First-principles data

We ran r²SCAN+rVV10 on C10H8N6Se2Zn (space group #15) and found that its calculated min. direct gap is 2.52 eV.
When PtGaSn (space group F-43m) is calculated with r2SCAN meta-GGA, the ħω_p is 7.17 eV, the square root of the mean-square Fermi velocity is 11.5 ×10⁵ m/s and the ρ·λ is 11.5 ×10⁻¹⁶ Ω m².
We ran r²SCAN shifted to the HSE06 gap on Sr3CoON2 (space group #123) and found that its RI (long-wavelength limit) is 2.25, its ion-clamped dielectric constant is 5.04, its index of refraction n for 589 nm light is 2.42, its long-wavelength birefringence is 0.200, its refractive-index anisotropy at 589 nm is 0.211 and its direct-transition absorption onset at α = 1 × 10⁴ cm⁻¹ is 2.73 eV.
When double perovskite Sr2GdIrO6 is calculated with r2SCAN meta-GGA, the on-site magnetic moment m_Gd is 6.81 μ_B and the on-site magnetic moment m_Ir is -0.85 μ_B.
When CsNpCuPo3 (space group #63) is calculated with r²SCAN+rVV10, the Np-projected spin moment magnitude from a calculation with spin-orbit coupling is 3.48 μ_B.
We ran r²SCAN + spin-orbit coupling on CoNi2 (space group #63) and found that its orbital moment μ_L of Co for spins parallel to the a axis is 0.078 μ_B and its Co orbital magnetic moment (spin quantization axis along b) is 0.076 μ_B.
We ran r²SCAN+rVV10 on C3H5N (space group #62) and found that its hull distance is 175 meV atom⁻¹, its cohesive energy E_c is 4.46 eV atom⁻¹ and its density ρ is 1.11 g/cc.
When Zr2ON2 (space group #1) is calculated with r2SCAN meta-GGA, the conduction-band effective mass is 0.69 m₀.
We ran r2SCAN meta-GGA on ScCoGa (space group #189) and found that its Bader partial charge averaged over Sc sites is 1.50 e, its Bader partial charge averaged over Co sites is -1.06 e and its Bader partial charge averaged over Ga sites is -0.44 e.
When La5Sn3Cl (space group #193) is calculated with r2SCAN meta-GGA, the closest La–Cl contact distance is 3.08 angstrom and the closest La–Sn contact distance is 3.31 angstrom.
When KPu2Cl6 (space group #162) is calculated with r²SCAN+U, the spin splitting between the valence band edges is 4.38 eV and the E_CBM(opposite spin) − E_CBM is 1.78 eV.
When Ni3IrGa4 (space group #139) is calculated with r2SCAN meta-GGA (remark: metallic, and in good metals electrons carry most of the heat), the bulk modulus divided by modulus of rigidity is 3.49, the longitudinal wave velocity is 4.91 km/s, the speed of sound (transverse waves) is 2.24 km/s, the average sound velocity is 2.52 km/s, the T_D is 323 K and the minimal lattice thermal conductivity (k_min) is 0.97 W/(m K).